Calculated properties

Task: estimate the GGA-PBEsol result for oxygen-site nitrogen (N_O) (2-fold site) in TiO2 in Pnma (12.5% N doping).
Answer: net μ_spin per cell 1 μB